Computed values

| Crystal | System | Functional | Remark | Calculated energy band gap (counting any defect levels) [eV] |
|---|---|---|---|---|
| Dy-doped monoclinic ZrO2 (P21/c) with Dy on 6.25% of cation sites and charge-compensating vacancies on 1.56% of O sites | stress-free, one quasi-random Zr30Dy2O63 cell | DFT (PBEsol) | not checked against measurements; 4f levels left out | 3.60 |